[DFT (PBEsol)] α-Al2O3 (space group R-3c), Ce on Al's site, charge +1: nearest-neighbor Ce–O distance (3 O atoms) = 2.06 Å, k_stretch(Ce–O) for the 3 nearest O atoms = 14.7 eV/Å², 4th to 6th shortest Ce–O interatomic distance = 2.34 Å, bond-stretching force constant k between Ce and its 4th through 6th closest O atoms = 3.3 eV/Å²